{"compound": "Mg3Au2Bi", "space_group": "P4/mmm", "method": "r2SCAN", "interband ε2 (3 eV)": 5.5, "interband ε2 (5 eV)": 3.4}